Computed values

With r²SCAN+rVV10, we obtain for AlEt3 adsorbed on Si(111), with one H on each top Si atom (associative (non-dissociative) adsorption at 0.87 nm⁻²) a shortest adsorbate–surface Al–H distance of 2.13 Å. With r²SCAN+rVV10, we obtain for AlMe2Cl adsorbed on Si0.5Ge0.5(100)-(2×1), with one H on each dimer atom (coverage 0.82 per nm², intact) (remark: one random arrangement of the alloy) a shortest adsorbate–surface Al–H distance of 1.90 Å, a largest change in Al–Cl bond distance upon adsorption of 0.043 Å and a largest change in Al–C bond distance upon adsorption of 0.013 Å. Calculations on AlCl3 adsorbed on Ge(111), with one H on each top Ge atom (coverage 0.80 per nm², intact) with r²SCAN+rVV10 yield a shortest adsorbate–surface Al–H distance of 1.79 Å and a largest change in Al–Cl bond distance upon adsorption of 0.032 Å.